DFT results

According to TASK, a silicon vacancy near the interface between SiO₂ and Si₀.₇₅Ge₀.₂₅(001) strained to the Si lattice (0.9 Å into the Si0.75Ge0.25 from interface 1) (remark: one site in one model; shallow levels aren't counted; the defect moves or rebonds away from this site; includes a wider rearrangement of the stack) has a stable charge state at the VBM of Si₀.₇₅Ge₀.₂₅ of 0.00 e and an equilibrium charge state with EF at the conduction band edge of Si₀.₇₅Ge₀.₂₅ of -1 e.